Simulation summary

otherwise H-saturated Si(110) surface, band of the twist of BH2 bonded to two Ge (mixed with the wag of H bonded to B and Ge; one mode per cell) at the reacting site after the step B2H6(g) → BH3* + BH3(g) (at two bonded surface atoms (bare Ge and bare Ge)), computational cell 1.3 nm² in area by PBEsol (remark: not checked against measurements; the product may have lower forms) => infrared intensity (per cell, field normal to the surface) 0.8 km/mol
β-Si3N4(0001) with 6.0 NH2 and 6.0 NH per nm², band of the scissor of NH2 bonded to Si (4 modes per cell) at the reacting site after the step Ru(dmbd)(CO)3 → Ru(dmbd)(CO)2* + CO (dmbd = 2,3-dimethylbutadiene), 1.5 nm² cell by r2SCAN+rVV10 (remark: not checked against measurements; the product may have lower forms) => infrared intensity (per cell, field normal to the surface) 89 km/mol
α-cristobalite SiO2(101) surface with 4.9 single silanol groups per nm², band of the Si-O stretch of OH bonded to Si (mixed with the bend of OH bonded to Si; the lower in wavenumber of 2 such; one mode per cell) at the reacting site before the step O-HfCl2(OH)* + H2O → O-HfCl(OH)2* + HCl (earlier: HfCl4 binds at O-H and loses Cl as HCl, then H2O replaces the grafted group's Cl with OH, releasing HCl), computational cell 1.6 nm² in area by r2SCAN+rVV10 (remark: not checked against measurements) => infrared intensity (per cell, field normal to the surface) 48 km/mol
zinc-blende ZnS(110) slab bearing two intact H2S, one SH and one H for every three surface Zn atoms, band of the Zn-S stretch of SH bonded to Hf and Zn (mixed with the antisymmetric Hf-Cl stretch of Cl bonded to Hf; 2 modes per cell) at the reacting site after the step S-H* + HfCl4 → S-HfCl3* + HCl, computational cell 1.2 nm² in area by PBEsol (remark: not checked against measurements; the product may have lower forms) => infrared intensity (per cell, field normal to the surface) 16 km/mol
Si0.5Ge0.5(100) with each dimer bearing OH at its Si end and H at its Ge end, on alternating sides from dimer to dimer along the row, band of the antisymmetric Si-C stretch of CH3 bonded to Si (mixed with the rock of CH3 bonded to Si; 2 modes per cell) at the reacting site after the step O-H* + SiMe3(NMe2) → O-SiMe3* + HNMe2, computational cell 1.2 nm² in area by rev-vdW-DF2 (remark: not checked against measurements; one random arrangement of the alloy; the product may have lower forms) => infrared intensity (per cell, field normal to the surface) 0.5 km/mol
pristine Mo(110), band of the bend of CH bonded to two C, Mo and Pt (mixed with the rock of CH3 bonded to C; bend of CH bonded to two C and three Mo; one mode per cell) at the reacting site after the step Pt(MeCp)Me3 → Pt(MeCp)Me2* + Me*, computational cell 1.1 nm² in area by PBEsol (remark: not checked against measurements; other bonds also changed, which the equation doesn't show; the product may have lower forms) => infrared intensity (per cell, field normal to the surface) 2.5 km/mol
pristine Ir(111), band of the rock of CH3 bonded to Si (the highest in wavenumber of 3 such; 3 modes per cell) at the reacting site after the step SiHMe3 → SiMe3* + H*, computational cell 1.0 nm² in area by r2SCAN+rVV10 (remark: not checked against measurements; the product may have lower forms) => infrared intensity (per cell, field normal to the surface) 70 km/mol
OH/H-terminated AlN(10-10) (one OH on each surface Al, one H on each surface N), band of the bend of NH bonded to three Al (the lower in wavenumber of 2 such; one mode per cell) at the reacting site after the step O-H* + HfCl4 → O-HfCl3* + HCl, computational cell 0.9 nm² in area by rev-vdW-DF2 (remark: not checked against measurements; the product may have lower forms) => infrared intensity (per cell, field normal to the surface) 16 km/mol
surface-hydroxylated α-Al2O3(0001) with bridge-bonded OH at an areal density of 15.3 nm⁻², band of the bend of CH bonded to two C and Ru (mixed with the C-C stretch of CH bonded to two C and Ru; wag of CH2 bonded to two C; the highest in wavenumber of 7 such; 2 modes per cell) at the reacting site after the step Ru(chd)(CO)3 → Ru(chd)(CO)2* + CO (chd = 1,3-cyclohexadiene), computational cell 1.4 nm² in area by rev-vdW-DF2 (remark: not checked against measurements; the product may have lower forms) => infrared intensity (per cell, field normal to the surface) 2.7 km/mol
pristine Al(111), band of the C-C stretch of CH bonded to two C and Ru (the lower in wavenumber of 2 such; one mode per cell) at the reacting site after the step RuCp2 → Ru(C5H5)* + C5H5*, computational cell 1.1 nm² in area by PBEsol (remark: not checked against measurements; the product may have lower forms) => infrared intensity (per cell, field normal to the surface) 3.6 km/mol
amorphous InGaZnO4 with 6.9 OH per nm², band of the Ti-O stretch of OH bonded to Ga and Ti (mixed with the Ga-O stretch of O bonded to Ga and Ti; one mode per cell) at the reacting site after the step O-H* + TiCl4 → O-TiCl3* + HCl, 1.2 nm² cell by r2SCAN+rVV10 (remark: not checked against measurements; one small patch, and a learned potential made the glass; the product may have lower forms) => infrared intensity (per cell, field normal to the surface) 42 km/mol
clean h-La2O3(0001) surface, band of the Si-O stretch of O bonded to three La and Si (mixed with the rock of CH3 bonded to Si; skeletal bend at La bonded to six O; the lower in wavenumber of 2 such; one mode per cell) at the reacting site after the step SiMe3(NMe2) → SiMe3* + NMe2*, computational cell 1.2 nm² in area by rev-vdW-DF2 (remark: not checked against measurements; the product may have lower forms) => infrared intensity (per cell, field normal to the surface) 12 km/mol
hydroxylated monoclinic HfO2(-111), with 2.3 terminal OH and 2.3 bridging OH per nm², band of the Mo-O stretch of O bonded to Mo (one mode per cell) at the reacting site before the step O-MoF5* + H2O → O-MoF4(OH)* + HF (earlier: MoF6 binds at O-H and loses F as HF), 1.3 nm² cell by PBEsol (remark: not checked against measurements; other bonds also changed, which the equation doesn't show; rough, from few k-points) => infrared intensity (per cell, summed over both in-plane directions) 170 km/mol
pristine Ru(0001), band of the rock of CH2 bonded to N and Ru (mixed with the twist of CH2 bonded to N and Ru; one mode per cell) at the reacting site after the step NMe2* → MeN=CH2* + H* (earlier: NMe2 is adsorbed alone), computational cell 1.0 nm² in area by r2SCAN+rVV10 (remark: not checked against measurements; the product may have lower forms) => infrared intensity (per cell, field normal to the surface) 0.0 km/mol
4H-SiC(0001) with one Si–OH bond at every outermost Si atom, band of the bend of OH bonded to Hf and Si (mixed with the rock of CH3 bonded to N; the lower in wavenumber of 2 such; one mode per cell) at the reacting site after the step O-H* + Hf(NMe2)4 → O-Hf(NMe2)3* + HNMe2, computational cell 1.0 nm² in area by rev-vdW-DF2 (remark: not checked against measurements; an idealized termination; the product may have lower forms) => infrared intensity (per cell, field normal to the surface) 27 km/mol
Co(0001), with a full layer of H in fcc hollows, band of the up-and-down vibration of H bonded to three Co (mixed with the in-plane vibration of H bonded to three Co; 16 modes per cell), computational cell 0.8 nm² in area by rev-vdW-DF2 (remark: not checked against measurements) => infrared intensity (per cell, field normal to the surface) 0.1 km/mol
bare W(110), band of the C-O stretch of O bonded to C and W (mixed with the antisymmetric deformation of CH3 bonded to C; the higher in wavenumber of 2 such; one mode per cell) at the reacting site after the step Ru(dmbd)(CO)3 → Ru(dmbd)(CO)2* + CO* (dmbd = 2,3-dimethylbutadiene), 1.1 nm² cell by PBEsol (remark: not checked against measurements; the product may have lower forms) => infrared intensity (per cell, field normal to the surface) 4.5 km/mol